AgInSeS [I2_12_12_1], keeping the AgGaSeS lattice
functional: LAK
calculated electronic band gap: 1.21 eV

Zn2CdTe3 [Cmc21]
functional: MACE-MPA-0 (machine-learned potential)
compression modulus: 43 GPa

Sr2HfSnO6 [Fm-3m]
functional: r²SCAN
ΔHf: -3.12 eV/atom

ZnCdAl4Se8 [C2]
functional: HSE06@PBE
calculated electronic band gap: 3.05 eV

CrMoO6, sheet
functional: DFT-LDA
remark: doubtful
electron affinity: 7.20 eV

Mo3ReS6Se2 [P3m1]
functional: PBE+D3(BJ)
cell volume per atom: 17.7 Å³ per atom

Ti6InAlC2 [P4/mmm], +4.5% shear strain between [001] and [100]
functional: r²SCAN
near-Fermi-level density of states (DOS, window half-width ≈ 0.2 eV): 0.620 states/eV per atom
strain energy: 8.610 meV atom⁻¹
shear stress σs: 4.127 GPa

L10 PdZn, uniaxial strain ∥ [001]: +1.6%
functional: GGA-PBEsol
remark: without LO-TO splitting
highest-frequency Γ mode without LO–TO splitting: 213 1/cm

Cu2CoSnTe4 [C2]
functional: GGA-PBE
magnetic moment per atom: 0.00 μ_B/atom

Zr2AgCuSi4 [P-4m2], uniaxial strain ∥ [110]: -0.5%
functional: GGA-PBEsol
calculated electronic band gap: 0.00 eV

MgI2, sheet
functional: HSE
electron affinity: 2.41 eV

Ba4La2Co6O13 [Fmmm]
functional: PBE+U
ΔHf: -2.35 eV/atom